crystal & symmetry & case & measured & method & remark & result \\
\hline
Ni₄Pt₃Fe & Immm, no. 71 & (010) slab, 5.6 Å thin film & - & PBEsol & - & work function 5.26 eV \\
NiLaSb & P6₃/mmc, no. 194 & (112̄0) slab, 10.9 Å thin film & - & HSEsol & doubtful: this k-mesh is coarse for a metal & work function 3.64 eV \\
ZnTe & F-43m & Ca substituting for Zn, 1 in 16 & undoped ZnTe (cubic, F-43m): band gap 2.25 eV (300 K) & HSE06 & - & theoretical widest band gap in the vicinity of the Fermi level 2.187 eV; theoretical highest occupied to lowest unoccupied eigenvalue gap 2.187 eV \\
Ba2YTaO6 & I4/m & (100) surface, 11.8 Å film & - & PET-OMAD-S+D3(BJ) (machine-learned potential) & - & surface energy σ 1.56 J/m2 \\